Crystal, Space group, Case, Theory, Result, experimental value
Ti4CdSiC2, No. 187, at the lattice parameters of Ti4InSiC2, DFT-HSE06, elastic stiffness coefficient c33 298.0 GPa; elastic stiffness coefficient c44 92.17 GPa; Poisson's ratio (Voigt–Reuss–Hill average) 0.215; longitudinal sound velocity vl (polycrystalline) 7.405 km s⁻¹; S-wave velocity of the polycrystalline material 4.462 km s⁻¹; θD^el 613.4 K, -
α-PbO, No. 129, +1% axial strain in the [100] direction, r²SCAN+rVV10, unit-cell edge length c 5.011 Å; ρ 9.346 g/cm³; average distance from each atom to its closest neighbor 2.309 Å; min. Pb–1NN distance 2.309 Å; longest Pb–X distance (X = first-shell neighbor) 2.321 Å; average transverse strain -0.495 %, "unstrained PbO (litharge, P4/nmm): density = 9.36 g/cm³; unstrained PbO (α, tetragonal, P4/nmm): a = 3.97, c = 5.02 Å"
FePt3Zn2, No. 123, -, DFT-r2SCAN, ΔHf -0.48 eV per atom, -
La3RhTe2, No. 139, -, DFT-r2SCAN, ΔHf -1.45 eV per atom, -
SrRh2SiGe, I4mm, -, WC, electronic density of states near the Fermi level (within about 0.2 eV) 0.311 states/eV per atom, -
Hf5Bi4, No. 87, +1.6% (001) biaxial strain, DFT-r2SCAN, cell parameter a 11.24 Å; unit-cell edge length c 3.805 Å; ρ 11.94 g/cm³; average distance from each atom to its closest neighbor 3.007 Å; min. Hf–1NN distance 2.989 Å; longest Hf–X distance (X = first-shell neighbor) 3.805 Å, -
Ta3PdAu2, P4/mmm, -, DFT-PBEsol, ΔHf -0.16 eV per atom, -
ordered In0.875Al0.125Sb, No. 38, -, DFT-r2SCAN, cell volume per atom 34.4 A^3/atom, -
Mg2Pt9Pd, No. 123, -, DFT-r2SCAN, electronic density of states near the Fermi level (within about 0.4 eV) 0.818 states/eV per atom; Hill-averaged shear modulus GH 82.51 GPa; isotropic Young's modulus in the Voigt–Reuss–Hill (VRH) scheme 220.2 GPa; elastic stiffness coefficient c11 297.1 GPa; elastic stiffness coefficient c12 184.3 GPa; elastic stiffness coefficient c13 182.0 GPa, -
AuS2TaO7, No. 63, at the lattice parameters of AgS2TaO7, GW (G0W0 from PBE), calculated bandgap energy 3.16 eV, -
Cd3Mg3TeS3Se2, No. 8, -, SevenNet-l3i5 (machine-learned potential), Hill-averaged shear modulus GH 15.89 GPa; isotropic Young's modulus in the Voigt–Reuss–Hill (VRH) scheme 42.74 GPa; Poisson's ratio (Voigt–Reuss–Hill average) 0.345; longitudinal sound velocity vl (polycrystalline) 4.109 km s⁻¹; S-wave velocity of the polycrystalline material 1.999 km s⁻¹; θD^el 221.4 K, -
MgIn2GaSn2, Ibam, -, PET-OMat-S (machine-learned potential), bulk modulus K 38 GPa, -